First-principles data

YSc2O4 [Pmc21], no spin / r²SCAN / mass per unit volume 4.95 g/cm3 / atomisation energy per atom 6.98 eV atom⁻¹ / density of states at the Fermi level 0.272 per eV per atom
Al2 Au1 S5 Ti1 [P3m1] / r2SCAN+rVV10 / heat of formation -1.10 eV atom⁻¹
La6Cu5GaAl18 [P4mm] / r²SCAN / magnetic moment per atom 0.00 μB/atom
Cu1 Ge2 Sb2 [R3] / r2SCAN+rVV10 / heat of formation 0.15 eV atom⁻¹
B1 N2 Nb4 [Cmcm] / r²SCAN / heat of formation -0.95 eV atom⁻¹
Mo3 N4 [P4/mmm] / r²SCAN / maximum local magnetic moment 0.67 Bohr magnetons / μ_0M 0.00 T / abs((N_↑ − N_↓)/(N_↑ + N_↓)) at E_F 0.00 % / min(E_non-FM) − E_FM -45 meV per magnetic atom
As3 B24 P1 [R3m] / r2SCAN+rVV10 / bulk modulus 197 GPa
Bi2 C1 [P-3m1] / r2SCAN+rVV10 / mass per unit volume 8.68 g/cm3 / energy relative to the most stable decomposition products 42 meV per atom / atomisation energy per atom 4.23 eV atom⁻¹ / density of states at the Fermi level 0.12 per eV per atom
Au1 In1 O2 [R-3m] / AFQMC on the volume (with the RPA's size correction) / V_0 (AFQMC) 14.67 A^3/atom / relative AFQMC correction to the equilibrium volume -0.5 % / bulk modulus K calculated with AFQMC 131 GPa
O3 Pb1 Ti1 [R-3] / r2SCAN+rVV10 / mass per unit volume 5.85 g/cm3 / energy relative to the most stable decomposition products 230 meV per atom / atomisation energy per atom 5.68 eV atom⁻¹; vs experimental value: O3 Pb1 Ti1 (perovskite, P4mm): density 8.014 g/cm³ (from unit-cell volume)
Ti2Cr2AlC3 MAX phase / GGA-PBEsol / shear modulus 150 GPa / E 362 GPa
Cr2GaGe [Cmcm] / r²SCAN / average volume per atom 15.3 A^3/atom
Ca1 O5 Pd2 Sr1 [P-1] / r²SCAN / average volume per atom 14.6 A^3/atom
Ge2 Mn1 (101) surface [I4/mcm] / r²SCAN / surface energy γ 0.90 J/m2
ZnWO3 [C2/c] / r2SCAN+U / net magnetisation per magnetic atom with non-collinear spins allowed 0.00 Bohr magnetons
Ca2 Fe6 O11 [R-3m] / r²SCAN / magnetization allowing for noncollinear spins 0.00 T / net magnetisation per magnetic atom with non-collinear spins allowed 0.00 Bohr magnetons
Nb1 O4 Rh1 [P-421m] / HSEsol / magnetic moment per atom 0.00 μB/atom
F2 La1 [I4/mmm] / r²SCAN / shear modulus 28 GPa / E 75 GPa
Co1 Mn1 Nb2 Si2 [Pmc21] / r²SCAN / stabilization energy of the lowest collinear or noncollinear state relative to the ferromagnet 32 meV per magnetic atom
Co1 Cu1 Se2 [R3m] / r2SCAN+rVV10 / mass per unit volume 5.78 g/cm3 / atomisation energy per atom 3.85 eV atom⁻¹ / density of states at the Fermi level 0.638 per eV per atom
Mo4 Na7 O24 Ta1 Tc3 [P1] / r2SCAN+U, by a search for non-collinear orders / total magnetic moment allowing for noncollinear order 0.00 μB per formula unit
TaWFe6 [R-3m], (10-11) surface / r²SCAN / surface energy γ 2.57 J/m2
TaAs [P-6m2] / r2SCAN+rVV10 / heat of formation -0.66 eV atom⁻¹
Lu2 O5 Ru1 [Cm] / r²SCAN / theoretical energy gap 0.00 eV
Sb2 Se7 Si1 [P21] / r2SCAN+rVV10 / average volume per atom 28.7 A^3/atom
Bi1 O4 V1 [P21/c] / G0W0 with spin-orbit coupling / theoretical energy gap 3.13 eV
Ti5Co8Ir2In5 [I4/m], double counting: fixed, bands: r2scan, kelvin: 600 / r2SCAN+DMFT at 600 K with a fixed double counting, paramagnetic / energy gap from paramagnetic DMFT 0.0 eV / largest PM-state long-lived site magnetic moment along one axis calculated with DMFT 0.49 Bohr magnetons / max. local √⟨m_z²⟩ (DMFT) 1.56 Bohr magnetons
Cu1 H6 Ra1 Rh1 [Pmmn] / r²SCAN / average volume per atom 11.7 A^3/atom
H2 N2 O4 Si3 [C2/c] / r2SCAN+rVV10 / heat of formation -2.02 eV atom⁻¹
Fe1 Nb1 Si1 [Pnma] / r²SCAN / magnetic moment per atom 0.00 μB/atom
Au3 La1 Ni2 Sb4 [Cm] / r2SCAN+rVV10 / average volume per atom 21.0 A^3/atom
Ag2 Li1 O4 V1 [Pmn21] / r²SCAN / electronic contribution to the dielectric constant from r2SCAN 4.61